Calculated properties

Formula, Symmetry, System, Theory, Result
SnRh2Fe, "I4/mmm, no. 139", -, DFT (PBEsol), electronic density of states near the Fermi level (within about 0.2 eV) 0.796 states/eV per atom; mean Fermi speed 2.891 10⁵ m/s; DOS spin polarization near EF -60.57 %; max. atomic spin moment ms 3.101 μB
Ti4C3O (11-20), "R-3m, no. 166", 7.6 Å slab, MS0, electronic density of states near the Fermi level (within about 0.2 eV) 0.328 states/eV per atom
Al2Co3W (1 1 0), "P4/mmm, no. 123", 3.9 Å slab, PBEsol+SOC, electronic density of states near the Fermi level (within about 0.2 eV) 1.024 states/eV per atom; max. atomic spin moment ms 1.301 μB; highest atom-resolved orbital moment mL in absolute value 0.140 μB
MnFePtNi3, P4mm, -, SOGGA, electronic density of states near the Fermi level (within about 0.2 eV) 1.267 states/eV per atom; DOS spin polarization near EF -28.66 %; max. atomic spin moment ms 3.274 μB